Calculated properties

Calculations on LuGeNO$_{2}$ (space group Imma, orthorhombic) with HSE06 hybrid DFT yield a calculated density of 9.302 g/cm^3, an average nearest-neighbor distance ⟨d$_{NN}$⟩ of 1.986 Å, a lattice constant a of 5.260 Å, a length of lattice vector b of 7.383 Å, a lattice parameter c of 5.399 Å and a mean bond length between the Lu site and its 11 nearest neighbours of 2.621 Å.
Calculations on Sc2CuAgSe4 (space group Cm) (at 6 GPa) with r2SCAN meta-GGA yield a lattice constant a of 14.27 Å, a length of lattice vector b of 3.844 Å, a lattice parameter c of 6.580 Å, a calculated density of 5.890 g/cm^3, an average nearest-neighbor distance ⟨d$_{NN}$⟩ of 2.508 Å and a min. Se–1NN distance of 2.418 Å.